DFT results

orthorhombic KNbO₃ (potassium metaniobate) (Amm2), Rb replacing K, 1 in 6 by r2SCAN => cell length a 3.969 Å, lattice parameter b 5.737 Å, c-axis length 5.767 Å, average distance from the impurity site to the 12 nearest atoms 2.871 Å, volumetric strain based on volume per atom 0.903 %
Ge2Sb3ScTe8 (Cm, #8) by r2SCAN+rVV10 => cell length a 27.78 Å, lattice parameter b 4.196 Å, c-axis length 7.275 Å, mass density 6.196 g/cm^3, mean NN distance 2.915 Å, β angle of the conventional unit cell 94.78 degrees
chalcopyrite As2SiZn, Ni incorporated on the Zn sublattice (Ni_Zn), 1 out of 8 by r2SCAN => cell length a 5.594 Å, c-axis length 10.88 Å, average distance from the impurity site to the 4 nearest atoms 2.335 Å, volumetric strain based on volume per atom -0.950 %
BCaSi (P-6m2, #187) by r2SCAN => cell length a 3.550 Å, c-axis length 4.362 Å, mass density 2.754 g/cm^3, mean NN distance 2.364 Å, minimum interatomic distance 2.050 Å